Computed values

previously adsorbate-free (110) face of GaAs loaded with 8.9 HCl per square nanometer, surface unit cell of 1.35 nm² / r2SCAN+rVV10 (remark: a rebuilt layer, which a real surface needn't reach; from a provisional projection) / back-bond strength as mean ICOHP before modification, Ga–As bonds that stay intact at surface Ga bonding to 1 added Cl -5.17 eV / mean ICOHP of the intact Ga–As back bonds after modification, for surface Ga bonded to 1 added Cl -4.94 eV